{"formula": "lithium metagermanate", "sg": "Cmc2₁", "xc": "DFT-r2SCAN", "remark": "the highest of several in any direction", "longitudinal optical phonon frequency at the Γ point [cm^-1]": 903}
{"formula": "tetragonal sodium tetrathioantimonate", "xc": "DFT (LDA)", "remark": "the highest of several in any direction", "longitudinal optical phonon frequency at the Γ point [cm^-1]": 391}